{"compound": "Ba₃RhAs₃", "space_group": "C2/m", "system": "no spin", "method": "r2SCAN meta-GGA", "crystallographic density Dx [g/cm³]": 5.62, "cohesive energy [eV atom⁻¹]": 4.04, "electronic DOS g(EF) [per eV per atom]": 0.203}
{"compound": "BAsF6", "space_group": "P63/mmc", "method": "r2SCAN+rVV10", "E_f [eV atom⁻¹]": -2.40}
{"compound": "LiRhS₂", "space_group": "R3̄m", "method": "r2SCANh", "E_f [eV atom⁻¹]": -0.99}
{"compound": "Ni2O3", "space_group": "Fddd", "method": "r2SCAN+U", "calculated energy gap [eV]": 0.43}
{"compound": "Sc₂Fe₃Si", "space_group": "P6₃/mmc", "system": "(0001) facet", "method": "DFT (PBEsol)", "electron work function [eV]": 3.26}
{"compound": "In₆IrO₁₂", "space_group": "R3̄", "method": "r2SCAN meta-GGA", "cell volume per atom [Å^3/atom]": 12.2}
{"compound": "Ta2FeAl3", "space_group": "P63/mmc", "method": "r2SCAN meta-GGA", "E_f [eV atom⁻¹]": -0.37}
{"compound": "Mg₂Ti₂Se₅", "space_group": "P2₁/m", "method": "r2SCAN+rVV10", "crystallographic density Dx [g/cm³]": 4.87, "decomposition energy (negative if stable) [meV atom⁻¹]": 66, "cohesive energy [eV atom⁻¹]": 4.35}
{"compound": "V₂Mn₂C₃", "space_group": "R3̄m", "method": "DFT (PBEsol)", "total magnetic moment per atom [μB/atom]": 0.00}
{"compound": "CaSn₂", "space_group": "R3̄m", "method": "r2SCAN+rVV10", "cell volume per atom [Å^3/atom]": 31.0}
{"compound": "Cu2CoSbO5", "space_group": "P-1", "method": "r2SCAN+U+rVV10", "total magnetic moment per atom [μB/atom]": 0.00}
{"compound": "Sr5GeAs2", "space_group": "Pnma", "method": "HSE06 hybrid DFT", "calculated smallest direct gap [eV]": 0.63, "crystallographic density Dx [g/cm³]": 3.98}
{"compound": "ThMn₂AlGe", "space_group": "I4mm", "method": "r2SCAN meta-GGA", "shear modulus of elasticity [GPa]": 57, "Young's modulus [GPa]": 140}
{"compound": "Mn₂Ir", "space_group": "Cmcm", "method": "r2SCAN meta-GGA", "shear modulus of elasticity [GPa]": 102, "Young's modulus [GPa]": 251}
{"compound": "Mg₂AsN₃", "space_group": "Cmc2₁", "method": "HSE06 hybrid DFT", "total magnetic moment per atom [μB/atom]": 0.00}
{"compound": "CuGaO₃", "space_group": "R3̄", "method": "r2SCAN meta-GGA", "largest atomic magnetic moment [μB]": 1.01, "saturation magnetic polarisation Js [T]": 0.00, "E(lowest non-FM order) − E(FM) [meV per magnetic atom]": -9}
{"compound": "Ru₂O₂(SO₄)", "space_group": "P2/c", "method": "r2SCAN+rVV10", "cell volume per atom [Å^3/atom]": 12.8}
{"compound": "eta-Mn₃N₂", "method": "r2SCAN meta-GGA", "crystallographic density Dx [g/cm³]": 6.05, "decomposition energy (negative if stable) [meV atom⁻¹]": -57, "cohesive energy [eV atom⁻¹]": 4.44, "electronic DOS g(EF) [per eV per atom]": 0.28}
{"compound": "BaVRuH₆", "space_group": "Cc", "method": "r2SCANh", "total magnetic moment per atom [μB/atom]": 0.00}
{"compound": "Mo₃Te₅", "space_group": "C2/m", "method": "r2SCAN+rVV10", "E_f [eV atom⁻¹]": -0.26}
{"compound": "La₂Y₂MnFe₃O₁₂", "space_group": "P2₁/c", "method": "r2SCAN meta-GGA", "maximum altermagnetic splitting ΔE_max [eV]": 0.15, "average altermagnetic spin splitting [eV]": 0.046, "stabilization energy of the best altermagnetic state over the best non-altermagnetic state [meV per magnetic atom]": 6.9}
{"compound": "SnCF₈", "space_group": "Cm", "method": "r2SCAN+rVV10", "E_f [eV atom⁻¹]": -2.34}
{"compound": "Ti₂W₈Mn₅", "space_group": "P4₂/mnm", "system": "double counting: fixed, bands: pbesol, kelvin: 600", "method": "PBEsol+DMFT at 600 K with a fixed double counting, paramagnetic", "DMFT spectral gap in the paramagnetic state [eV]": 0.0, "mass renormalisation factor within DMFT": 1.52, "DMFT-calculated electronic heat capacity coefficient per f.u. [mJ/(mol K²)]": 49.1, "max. long-lived local moment mz (DMFT, PM phase) [μB]": 0.93, "largest instantaneous local magnetic moment along one axis from DMFT [μB]": 2.24}
{"compound": "Cu₃FeRh₄O₉", "space_group": "C2/m", "method": "r2SCAN+U", "remark": "the magnetic order is undecided", "largest atomic magnetic moment [μB]": 4.00, "saturation magnetic polarisation Js [T]": 0.30, "E(lowest non-FM order) − E(FM) [meV per magnetic atom]": 0.0}
{"compound": "CoNi₄Cu", "space_group": "Pmmm", "system": "(101) facet", "method": "r2SCAN meta-GGA", "electron work function [eV]": 4.93}
{"compound": "NiFeHTeO6", "space_group": "P21", "method": "r2SCAN+U", "crystallographic density Dx [g/cm³]": 5.63, "decomposition energy (negative if stable) [meV atom⁻¹]": 38}
{"compound": "Ba₃GaWN₅", "space_group": "P2₁", "system": "no spin", "method": "r2SCAN meta-GGA", "E_f [eV atom⁻¹]": -0.96}
{"compound": "Nb₆Mn₆Ge₄BSb", "space_group": "P6̄2m", "method": "r2SCAN meta-GGA", "largest atomic magnetic moment [μB]": 3.05, "saturation magnetic polarisation Js [T]": 0.00, "abs(P(EF)) [%]": 0.00, "E(lowest non-FM order) − E(FM) [meV per magnetic atom]": -22}
{"compound": "Ti₃OsIr", "space_group": "P4mm", "system": "double counting: fixed, bands: r2scan, kelvin: 600", "method": "r2SCAN+DMFT at 600 K with a fixed double counting, paramagnetic", "DMFT spectral gap in the paramagnetic state [eV]": 0.0, "mass renormalisation factor within DMFT": 1.09, "DMFT-calculated electronic heat capacity coefficient per f.u. [mJ/(mol K²)]": 4.3, "max. long-lived local moment mz (DMFT, PM phase) [μB]": 0.08, "largest instantaneous local magnetic moment along one axis from DMFT [μB]": 1.59}
{"compound": "FeOs₂Al₂", "space_group": "I4/mmm", "method": "r2SCAN meta-GGA", "shear modulus of elasticity [GPa]": 140, "Young's modulus [GPa]": 348}
{"compound": "Nb₃CrZn₂C", "space_group": "Fd3̄m", "method": "DFT (PBEsol)", "largest atomic magnetic moment [μB]": 2.01, "saturation magnetic polarisation Js [T]": 0.20, "abs(P(EF)) [%]": 8, "E(lowest non-FM order) − E(FM) [meV per magnetic atom]": 50}
{"compound": "ZnMnCrTe₃", "space_group": "P3m1", "method": "r2SCAN+rVV10", "largest atomic magnetic moment [μB]": 4.46, "saturation magnetic polarisation Js [T]": 0.34, "abs(P(EF)) [%]": 69, "E(lowest non-FM order) − E(FM) [meV per magnetic atom]": -65}